tetragonal Nb3Si2 (niobium silicide) (P4/mbm) | HSE12s (remark: doubtful: the average over energy may be far from the value at the Fermi level itself, and can even change the other way) | density of states within about 0.4 eV of the Fermi energy 0.443 states/eV per atom
tetragonal BaMn2PAs (I4mm), germanium incorporated on the arsenic sublattice (Ge_As), 1 out of 5 | r²SCAN (remark: doubtful: the cells may be in different spin or electronic states, so their differences needn't come from the stated change) | density of states within about 0.4 eV of the Fermi energy 0.748 states/eV per atom
orthorhombic Ag14GaGe (silver gallium germanide) (Amm2), neutral native gallium interstitial (Ga_i), 32-atom supercell | HSE06 | density of states within about 0.4 eV of the Fermi energy 0.217 states/eV per atom
tetragonal Sr-Ag-Sn compound SrAgSn6 (P4/mmm) | TM | density of states within about 0.4 eV of the Fermi energy 0.436 states/eV per atom
tetragonal Hf-Ga-Al compound Hf2Ga2Al (P4/mbm), neutral gallium vacancy defect (Vac_Ga), 40-atom supercell | TM | density of states within about 0.4 eV of the Fermi energy 0.473 states/eV per atom
hexagonal Hf-Pt-Al compound HfPtAl (P-62c) | TASK | density of states within about 0.4 eV of the Fermi energy 0.316 states/eV per atom
A15 Zr3Au (Pm-3n) | rev-vdW-DF2 | density of states within about 0.4 eV of the Fermi energy 1.048 states/eV per atom
rhombohedral Y8CTe3S3 (R-3m), phosphorus incorporated on the sulfur sublattice (P_S), 1 out of 6 | r2SCAN+SOC | density of states within about 0.4 eV of the Fermi energy 0.447 states/eV per atom
monoclinic Mg-Zr-In-Pb compound Mg2Zr4In9Pb (Cm), pair in the middle configuration | optB88-vdW | density of states within about 0.4 eV of the Fermi energy 0.490 states/eV per atom
D019 Fe3Ga, platinum incorporated on the iron sublattice (Pt_Fe), 8.33% Pt-doped | N12 | density of states within about 0.4 eV of the Fermi energy 0.801 states/eV per atom | spin polarization around the Fermi energy -33.99 % | total magnetization of the cell 24.51 Bohr magnetons | maximum local spin moment 2.303 Bohr magnetons
trigonal Co-Pd compound Co4Pd3 (P3m1) | HSEsol | density of states within about 0.4 eV of the Fermi energy 0.439 states/eV per atom | spin polarization around the Fermi energy -48.71 % | maximum local spin moment 2.312 Bohr magnetons
B11 TiAu | OFR2 | density of states within about 0.4 eV of the Fermi energy 0.579 states/eV per atom
tetragonal Rh-Sn compound RhSn2 (I4/mcm), silver incorporated on the rhodium sublattice (Ag_Rh), 1 out of 8 | rev-vdW-DF2 | density of states within about 0.4 eV of the Fermi energy 0.400 states/eV per atom
cubic Mn-Fe-Al compound MnFe2Al (F-43m), neutral iron vacancy defect (Vac_Fe) (next to 4 Fe and 4 Mn), 32-atom supercell | mTASK | density of states within about 0.4 eV of the Fermi energy 0.576 states/eV per atom | spin polarization around the Fermi energy -13.12 % | total magnetization of the cell 28.61 Bohr magnetons | maximum local spin moment 3.810 Bohr magnetons
orthorhombic Co-Ni-Cu compound Co5NiCu2 (Pmm2), ruthenium incorporated on the cobalt sublattice (Ru_Co) (next to 8 Co and 4 Cu), 1 out of 20 | r²SCAN | density of states within about 0.4 eV of the Fermi energy 0.821 states/eV per atom | spin polarization around the Fermi energy -63.78 % | maximum local spin moment 1.978 Bohr magnetons
Zr4GaC2 (Cmcm) | r2SCAN+SOC | density of states within about 0.4 eV of the Fermi energy 0.469 states/eV per atom
tetragonal SrLaAs2O8 (I-4) | mBEEF | density of states within about 0.4 eV of the Fermi energy 0.780 states/eV per atom
rhombohedral Hf7C3 (hafnium carbide) (R-3m), neutral hafnium vacancy defect (Vac_Hf) (site 1 of 4), 30-atom supercell | HSE06 | density of states within about 0.4 eV of the Fermi energy 0.470 states/eV per atom
tetragonal Sc2FeS4 (scandium iron sulfide) (I4_1/amd), aluminum incorporated on the iron sublattice (Al_Fe), 1 out of 4 | GGA-PBEsol | density of states within about 0.4 eV of the Fermi energy 0.434 states/eV per atom | spin polarization around the Fermi energy -89.76 % | total magnetization of the cell 11.12 Bohr magnetons | maximum local spin moment 3.078 Bohr magnetons
tetragonal La-Y-Pd-Ga compound LaYPd5Ga2 (P4/mmm) | SG4 | density of states within about 0.4 eV of the Fermi energy 0.502 states/eV per atom
orthorhombic Fe-Ga compound Fe5Ga3 (Cmmm), ruthenium incorporated on the iron sublattice (Ru_Fe) (site 1 of 3), 20% Ru-doped | HISS | density of states within about 0.4 eV of the Fermi energy 0.262 states/eV per atom | spin polarization around the Fermi energy -3.43 % | total magnetization of the cell 12.7 Bohr magnetons | maximum local spin moment 3.190 Bohr magnetons
orthorhombic TcF2Cl2 (Cmmm), neutral technetium vacancy defect (Vac_Tc), 30-atom supercell | HISS | density of states within about 0.4 eV of the Fermi energy 0.274 states/eV per atom
Ca2Ni3P4 (P-4m2), neutral Ca vacancy, 36-atom cell | GGA-PBEsol | density of states within about 0.4 eV of the Fermi energy 0.539 states/eV per atom
PbSiGe6 (I-4) | r²SCAN | density of states within about 0.4 eV of the Fermi energy 0.037 states/eV per atom | alloy formation enthalpy from the I-42d parent compounds SiGe3 and PbGe3 26.48 meV/atom
GeSi11C2 (Cm), neutral Si vacancy (site 11 of 11), 28-atom cell | r²SCAN | density of states within about 0.4 eV of the Fermi energy 0.134 states/eV per atom
triclinic Ag-Al compound Ag4Al7 (P1) | HISS | density of states within about 0.4 eV of the Fermi energy 0.252 states/eV per atom
tetragonal ZrRh5P (zirconium rhodium phosphide) (P4/mmm), neutral interstitial hydrogen (H_i), 28-atom supercell | r²SCAN | density of states within about 0.4 eV of the Fermi energy 0.624 states/eV per atom
rhombohedral Y8SiAs4S3 (R-3m) | SCAN+rVV10 | density of states within about 0.4 eV of the Fermi energy 0.223 states/eV per atom
hexagonal La-Zn-Pb compound La5ZnPb3 (P6_3/mcm) | HSE06 | density of states within about 0.4 eV of the Fermi energy 0.852 states/eV per atom
hexagonal BaRuO3 (barium ruthenate) (P6_3mc), iron incorporated on the ruthenium sublattice (Fe_Ru), 16.7% Fe-doped | GGA-PBEsol (remark: doubtful: the cells may be in different spin or electronic states, so their differences needn't come from the stated change) | density of states within about 0.4 eV of the Fermi energy 0.507 states/eV per atom
Sc6Si2C (Fm-3m), W substituting for Sc, 1 in 24 | GGA-PBEsol | density of states within about 0.4 eV of the Fermi energy 0.863 states/eV per atom
orthorhombic CaLa3Se4 (calcium lanthanum selenide) (Cmmm), iodine incorporated on the selenium sublattice (I_Se) (next to 2 Ca and 4 La), 1 out of 16 | LDA | density of states within about 0.4 eV of the Fermi energy 0.472 states/eV per atom